First-principles data

CF3C2H4SH adsorbed on methylated a-SiO₂ slab modeling SiOCH, bearing 2.8 Si-CH₃ groups and 1.4 OH groups per nm² (1.45 nm² supercell) was studied in rev-vdW-DF2//r2SCAN+rVV10 (remark: not checked against measurements; one patch of a glass that a learned potential made; the slab may have a lower form), where its E_ads of the molecule (negative = bound) equals -0.65 eV.